DFT results

Compound & Space group & System & Theory & Remark & Result \\
\hline
ZrAuCu4 & F-43m & neutral Cu vacancy, 24-atom cell & r2SCAN+SOC & - & density of states within about 0.4 eV of the Fermi level 0.412 states/eV per atom \\
RhPt2B & Pmmn & neutral Pt vacancy, 32-atom cell, from the pure elements & r2SCAN+SOC & doubtful: it includes the strain energy of another functional's geometry & formation energy 1.23 eV \\
NiGeO3 & R-3 & - & PET-OMat-S (machine-learned potential) & - & bulk modulus 182 GPa \\
Cd5HgSe6 & P31m & Zn substituting for Cd (site 2 of 2), 1 in 15 & LDA & - & computed widest gap near the Fermi level 0.281 eV; computed gap between filled and empty levels 0.281 eV \\
Ni$_{3}$Cu & Pmm2 & Pt substitutional on Ni (Pt$_{\mathrm{Ni}}$) (site 1 of 3), sublattice concentration 1/24 & r2SCAN & - & lattice constant a 2.479 Å; lattice constant b 4.077 Å; lattice constant c 4.324 Å; mean distance from the doped site to its 12 nearest neighbours 2.541 Å; change in volume per atom 1.722 % \\
Nb$_{2}$Sn$_{3}$S$_{7}$Se$_{3}$ & Cm & 2D sheet, 2 ML & LDA & - & ionization energy 5.82 eV \\
RbKCd₂As₂ & #99 & neutral Rb-on-K antisite defect, 24 atoms/cell & LC-ωPBE & - & computed widest gap near the Fermi level 4.893 eV; computed gap between filled and empty levels 4.893 eV \\
Nb$_{3}$Ir & Pm-3n & Rh substitutional on Nb (Rh$_{\mathrm{Nb}}$), sublattice concentration 1/24 & TM & - & density of states within about 0.4 eV of the Fermi level 0.777 states/eV per atom \\
Co$_{3}$Si & Pm-3m & neutral Co vacancy (V$_{\mathrm{Co}}$), supercell of 32 atoms, under cobalt-rich conditions & r2SCAN & - & formation energy 0.93 eV \\
HfGe$_{4}$SiN$_{8}$ & R3m & C substitutional on N (C$_{\mathrm{N}}$) (next to 1 Si), sublattice concentration 1/32 & r2SCAN & - & lattice constant a 5.903 Å; lattice constant c 14.36 Å; mean distance from the doped site to its nearest neighbour 1.879 Å; change in volume per atom 0.350 % \\
ordered Ta$_{0.5}$Nb$_{0.5}$Mo$_{3}$ & P4/mmm & Cr substitutional on Nb (Cr$_{\mathrm{Nb}}$), sublattice concentration 1/4 & r2SCAN+rVV10 & - & density of states within about 0.4 eV of the Fermi level 0.480 states/eV per atom \\
ordered SnS$_{0.5}$Se$_{1.5}$ & Cm & 2D sheet, layer number N = 1 & LDA & doubtful & electron affinity 5.28 eV \\
Ag$_{3}$SnSb & P2$_{1}$/m & - & HSE06 & - & density of states within about 0.4 eV of the Fermi level 0.316 states/eV per atom \\
Pd$_{8}$Cu$_{2}$In(001) & C2/m & 11.8-Å-thick slab & PBEsol & - & work function 4.86 eV \\
SrCa$_{2}$Zn$_{2}$(100) & Cmmm & 4.4-Å-thick slab & PBEsol+D3(BJ) & - & density of states within about 0.2 eV of the Fermi level 0.913 states/eV per atom \\
IrRhCo$_{2}$ & I-4m2 & Ni substitutional on Rh (Ni$_{\mathrm{Rh}}$), sublattice concentration 1/9 & r2SCAN & - & density of states within about 0.4 eV of the Fermi level 1.090 states/eV per atom; spin polarisation near the Fermi level -17.20 %; net spin moment of the cell 41.05 μB; largest spin moment on one atom 2.006 μB \\
MgBeSe$_{2}$ & Cm & neutral Se vacancy (V$_{\mathrm{Se}}$) (next to 1 Be), 48-atom supercell, elemental reference states & r2SCAN & - & formation energy 4.17 eV \\
HfCoSi$_{3}$(010) & Cmmm & 10.2-Å-thick slab & r2SCAN & - & work function 5.13 eV \\
magnesium sulfate (MgSO$_{4}$) & I4$_{1}$/amd & (110) facet, 4.7-Å-thick slab & r2SCAN & - & computed smallest direct gap 5.783 eV \\
Pt$_{4}$AuCu(110) & P4/mmm & 5.9-Å-thick slab & HSE06 & - & work function 5.33 eV \\
Y$_{3}$Co$_{2}$Al$_{9}$ & C2/m & neutral Al antisite on the Y site (Al$_{\mathrm{Y}}$) (12-fold site), 28-atom supercell & r2SCAN & - & density of states within about 0.4 eV of the Fermi level 0.384 states/eV per atom \\
Cu$_{3}$Nb$_{2}$O$_{8}$ & P-1 & Ti substitutional on Nb (Ti$_{\mathrm{Nb}}$), sublattice concentration 1/4 & PBEsol & not the ground state; doubtful: the moment doesn't fit the electron count, so bands are partly filled on this k-mesh & density of states within about 0.4 eV of the Fermi level 0.350 states/eV per atom; spin polarisation near the Fermi level -1.03 %; net spin moment of the cell 4.178 μB; largest spin moment on one atom 0.498 μB \\
H$_{2}$I$_{3}$ & Fdd2 & Te substitutional on I (Te$_{\mathrm{I}}$) (site 1 of 2), sublattice concentration 1/18 & r2SCAN+D3(BJ) & doubtful & density of states within about 0.4 eV of the Fermi level 0.217 states/eV per atom \\
PdAg$_{2}$(001) & Pnma & 18.1-Å-thick slab & HISS & - & computed band gap 0.00 eV \\
Mg14ZrNi & P-6m2 & neutral Mg vacancy (next to 10 Mg and 2 Zr), 32-atom cell, from the pure elements & optPBE-vdW & doubtful: it includes the strain energy of another functional's geometry & formation energy 1.18 eV \\
Ba7SrS8 & P-6m2 & - & MACE-MPA-0 (machine-learned potential) & - & formation energy -2.00 eV/atom \\
CrRu2Zn & P4/mmm & (110) surface, 8.1 Å film & HSE06 & doubtful: it includes the strain energy of another functional's geometry & surface energy 2.77 J/m2 \\
MgLa$_{2}$Co$_{2}$ & P4/mbm & Al substitutional on Co (Al$_{\mathrm{Co}}$), sublattice concentration 1/12 & HSE06 & doubtful: the cell isn't fully relaxed & substitution energy -11.09 eV \\
BiGaO$_{3}$(11-20) & R-3 & 10.3-Å-thick slab & HSE06 & - & ionization energy 6.82 eV \\
Cu$_{3}$Ag$_{2}$Al$_{4}$ & Imm2 & - & BEEF-vdW & doubtful: it includes the strain energy of another functional's geometry & energy of mixing from Cu5Al4 and Ag5Al4 in the I4/mmm structure 48.28 meV/atom \\
cesium diuranate (Cs$_{2}$U$_{2}$O$_{7}$) & C2/m & neutral U vacancy (V$_{\mathrm{U}}$), 33-atom supercell & optB88-vdW+U & - & largest spin moment on one atom 0.348 μB \\
RhAg7 & Fm-3m & - & WC & - & density of states within about 0.4 eV of the Fermi level 0.491 states/eV per atom \\